First-principles data

r²SCAN0 predicts that K2PtCl6-type rubidium hexachlorotellurate has a calculated minimum direct band gap of 4.484 eV. DFT (LDA) predicts that SnGe2SeTe2 [Cm] has a calculated minimum direct band gap of 0.366 eV.